First-principles data

| formula | functional | remark | calculated Tauc gap [eV] | refractive index n at λ = 633 nm |
|---|---|---|---|---|
| Si–Ca–Mg–O–N glass (26.5 at.% Si, 12.8 at.% Ca, 4.9 at.% Mg, 26.2 at.% O and 29.6 at.% N) | r²SCAN with HSE06's shift | a learned potential made the glass | 4.822 | 1.844 |
| Nb$_{21.7}$Ti$_{3.6}$Bi$_{2.7}$Zr$_{2.1}$O$_{69.8}$ glass | r²SCAN with HSE06's shift | a learned potential made the glass | 4.202 | 2.189 |